Calculated properties

Q: What does DD-RSH-CAM give for a substitutional Ge impurity at the B site (Ge_{B}) in c-boron nitride (remark: this method missed its lab check)?
A: The charge-state transition level (+1/0) referenced to the VBM is 6.41 eV and the charge-state transition level (+1/0) under the CBM is 0.13 eV.

Q: What does DFT-PBEsol give for a Sb–H defect pair (Sb_{Ge}–H_{i}) in Ge (germanium) (at the measured lattice, charge 0, C3v symmetry, local vibrational mode: the 2nd highest of 2, a bend or wag of H across its bond to Ge, 2-fold degenerate) (remark: the cell may be too small)?
A: The harmonic wavenumber for a supercell of 64 lattice sites with single-k-point sampling is 703 cm^-1.

Task: estimate the HSE06 on r2SCAN geometries result for an In atom (bonded to 5 O; 2.95 Å from the defect) at an O vacancy (charge +2; the missing O was bonded to 1 Ga and 2 Zn; nearest metals Zn at 2.4 Å, Zn at 2.5 Å, Ga at 2.7 Å, In at 2.9 Å and Ga at 3.4 Å) in a-InGaZnO (In:Ga:Zn = 5:1:3) (remark: such values missed their lab check, which had only other elements; a learned potential made the glass).
Answer: C_Q (e²qQ/h) of ¹¹⁵In 271 MHz

Task: estimate the HSE06-D3(BJ)//r2SCAN+rVV10 result for hydridodimethylaluminium adsorbed on a-Si3N4 slab terminated by NH2 (4.3 nm⁻²) and NH (4.3 nm⁻²) (1.16 nm² cell) (remark: not checked against measurements; one patch of a glass that a learned potential made; the slab has a lower form).
Answer: molecular E_ads, negative for exothermic adsorption -1.98 eV

Task: estimate the HSE06 on r2SCAN geometries result for a Zn atom (neighbours O at 1.92, 1.97 and 1.99 Å; H at 1.79 Å; nearest metal Zn at 2.88 Å; 1.79 Å from the defect) at an O vacancy holding one H (charge +1; as H on metal; the missing O was bonded to 1 In and 2 Zn; nearest metals Zn at 1.9 Å, In at 2.1 Å, Zn at 2.4 Å, Zn at 3.0 Å and Zn at 3.0 Å) in a-InGaZnO (In:Ga:Zn = 1:3:6) (remark: such values missed their lab check; a learned potential made the glass).
Answer: ⁶⁷Zn C_Q 21.8 MHz and asymmetry parameter of the nuclear quadrupole interaction 0.76

Task: estimate the HSE06 on r2SCAN geometries result for an O vacancy holding one H (charge 0; as H on metal; the missing O was bonded to 3 Ga; nearest metals Ga at 1.7 Å, Ga at 1.8 Å, Ga at 2.4 Å, Ga at 3.0 Å and Ga at 3.2 Å) in amorphous-phase Ga2O3 (remark: not checked against measurements; a learned potential made the glass; this form is never the stable one in HSE06).
Answer: standard deviation of the full EPR spectrum due to In, Ga and H hyperfine splittings 65.9 mT, root-mean-square width of the entire electron spin resonance spectrum arising from indium, gallium and hydrogen hyperfine interactions (neglecting the nucleus that broadens it most) 45.8 mT and unpaired-spin participation ratio relative to the cell size (about 180 atoms) 0.037

Task: estimate the ωB97X-D3(BJ) result for gaseous GeH2Ph⁺ (singlet, cation of: dihydrido(phenyl)germanium).
Answer: centre-to-ligand Ge–H distance 1.523 Å, centre-to-ligand Ge–C distance 1.846 Å, ∠C–Ge–H 121 ° and θ_H-Ge-H 118 °

Q: What does optB88-vdW//rev-vdW-DF2 give for C36 NbZn2 (space group P63/mmc) (remark: not checked against measurements)?
A: The Δ_fH at T = 298 K within the harmonic approximation is -0.142 eV atom⁻¹.

Q: What does PBE0-D3(BJ)//ωB97X-D3(BJ) give for the gas-phase dissociative electron attachment e⁻ + ZnCl(NEt2) → Zn(NEt2) + Cl⁻ (remark: not checked against measurements)?
A: The thermodynamic energy threshold E_thr at 0 K is 1.09 eV.

Task: estimate the r2SCAN-D4//ωB97X-D3(BJ) result for the gas-phase electron-impact dissociative ionization InFI2 + e⁻ → I⁺ + InFI + 2e⁻ (remark: not checked against measurements).
Answer: thermodynamic energy threshold E_thr at 0 K 12.89 eV

Q: What does DFT-r2SCAN give for vacancy-mediated migration of Co in cubic HfN (hafnium mononitride) (space group Fm-3m) (on N's site, paired with a vacancy of N) (remark: not checked against measurements; activation energies built on it missed their lab check)?
A: The E_m (3D) is 3.00 eV and the E_saddle,max (solute hops) − E_min (solute–vacancy pair) is 3.00 eV.

Task: estimate the RPBE//rev-vdW-DF2 result for splitting of Ti(NH)Br3* into TiBr3* + NH* on the mixed nitrogen/titanium-terminated TiN(100) surface (remark: this method puts whole depositions too far uphill).
Answer: energy of reaction with all species adsorbed separately 1.67 eV

Task: estimate the HISS result for the As vacancy (V_{As}) in GaAs (gallium(III) arsenide) (net spin 0 μB at charge +3 and 1 μB at charge +2) (remark: one charge is never the lowest (negative U); such values missed their lab check).
Answer: vertical transition energy for radiative electron capture, initial charge state +3 0.97 eV, E_opt (vertical), electron photoionization to the conduction band from charge +2 1.71 eV and vertical photoionization energy for hole emission from charge state +3 0.74 eV

Q: What does rev-vdW-DF2 give for gaseous Sn3(Me)6S3 (from the crystal with space group P21/c, 8 formula units per primitive cell)?
A: The μ is 1.54 D, the ⟨Sn–S⟩ is 2.438 Å and the ⟨Sn–C⟩ is 2.159 Å.

Task: estimate the PBE0-D3(BJ)//ωB97X-D3(BJ) result for the gas-phase dissociation SeOCl → SeCl + O (remark: not checked against measurements).
Answer: dissociation energy at 0 K 3.94 eV

Task: estimate the a mean-field microkinetic model on RPBE//rev-vdW-DF2 (worse than guessing on published processes) result for AB-type thermal TiSi2 ALD with TiBr4 (A) and SiH4 (B) on Si-terminated C49-TiSi2(021) (lattice constants a < c < b) (doses: 10 Pa for 2 s then 100 Pa for 10 s, with 5 s purges) (remark: this model missed its lab check; some by-products' volatility is assumed; no growth of TiSi2; that may be false, as this functional puts deposition too far uphill; not yet steady).
Answer: net areal density of Si atoms added per cycle at 300 °C 0.017 atoms/nm², net areal density of Ti atoms added per cycle at 300 °C 0.00 atoms/nm², net areal density of Si atoms added per cycle at 400 °C 0.00 atoms/nm² and net areal density of Ti atoms added per cycle at 400 °C 0.00 atoms/nm²